DFT results

* CsTmS$_{2}$ (R$\bar{3}$m), (0001) plane strained biaxially by -1%: r2SCANh largest spin moment on one atom 1.925 μB
* Mn$_{2}$Ga$_{2}$S$_{5}$ (P6$_{3}$/mmc): r2SCAN+rVV10 (remark: not the ground state) largest spin moment on one atom 4.426 μB
* CuAs$_{2}$O$_{6}$ (P$\bar{1}$), at the lattice parameters of CuV$_{2}$O$_{6}$: DFT-r2SCAN largest spin moment on one atom 0.688 μB
* ordered GdTa$_{0.5}$Nb$_{0.5}$O$_{4}$ (P2): TASK largest spin moment on one atom 6.749 μB
* UPt (Cmcm), (001) plane strained biaxially by +1.2%: WC (remark: doubtful: a label or description may not fit the structure that was computed) largest spin moment on one atom 0.824 μB
* CsIrF$_{6}$ (R$\bar{3}$m), [0001] axis strained uniaxially by -0.75%: MN15-L largest spin moment on one atom 1.489 μB
* Rb$_{2}$CoF$_{6}$ (Fm$\bar{3}$m), [001] axis strained uniaxially by -3.6%: DFT-HSE06 largest spin moment on one atom 1.009 μB
* Ce$_{2}$GeCl$_{2}$ (P$\bar{3}$m1), under 6 GPa: HSE06+D3(BJ) largest spin moment on one atom 0.976 μB
* LiCrSe$_{2}$ (P$\bar{3}$m1): DFT-HSE06 largest spin moment on one atom 3.112 μB
* NpTe$_{2}$ (P4/nmm): HISS largest spin moment on one atom 3.872 μB
* CrSeBr (C2/m), spins 120° spiral: rVV10 largest spin moment on one atom 2.678 μB, energy relative to the parallel start 59.05 meV per Cr atom
* Eu$_{3}$HgSTe$_{3}$ (R3m), (11$\bar{2}$0) plane strained biaxially by +1%: DFT-HSE06 largest spin moment on one atom 6.963 μB
* FeNiMn2O6 (R3), on the lattice of FeNiTi2O6: SCAN largest spin moment on one atom 3.868 μB
* CaVF$_{5}$ (Immm): DFT-PBEsol (remark: not the ground state; doubtful: it relaxed to a cell whose proportions differ from the given one's by over 8%) largest spin moment on one atom 1.436 μB
* VNi$_{2}$Te$_{6}$ (C2/m), under 1.5 GPa: HSE12s largest spin moment on one atom 2.010 μB
* Cs$_{2}$NaMnH$_{6}$ (P$\bar{3}$m1): v2-sregTM largest spin moment on one atom 2.000 μB